Simulation summary

Task: estimate the LC-ωPBE-D3(BJ)/SMD//B3LYP-D4 result for the aqueous Si(OH)2F-OSi(OH)3 + HF reaction (Si–O cleavage, SiO2 cluster model) (cluster-continuum, 1 added explicit waters, etchant at 1 M, addition–elimination via an adduct) (remark: this method missed its lab check).
Answer: Gibbs free energy barrier at 25 °C (largest rise from the reactants or any preceding minimum) 58.4 kJ mol⁻¹ and log10(k_Eyring/s⁻¹) per bond at 25 °C with 1 mol/L etchant 2.6